Simulation summary

InFe$_6$Ge [#123], under +4.5% shear between [110] and [001] | MACE-MPA-0 (machine-learned potential) | E$_{strained}$ − E$_{unstrained}$ 8.676 meV atom⁻¹ | shear stress 4.717 GPa
NbSbTe [#129], cell parameters taken from PuSbTe | HSE03 | calculated band gap 0.0 eV